crystal, case, theory, remark, quadrupole coupling C_Q of ⁶⁷Zn [MHz], field-gradient asymmetry η
amorphous InGaZnO4 (cooled at 270 K/ps), "Zn atom (bonded to 3 O and 1 H; to 4 O without the defect; 1.76 Å from the defect) at an O vacancy holding one H (charge +1; as H on metal; the missing O was bonded to 1 In and 3 Zn; nearest metals Zn at 1.9 Å, Zn at 1.9 Å, Zn at 2.3 Å, In at 2.4 Å and Ga at 3.6 Å)", r²SCAN, such values missed their lab check; a learned potential made the glass, 19.6, 0.19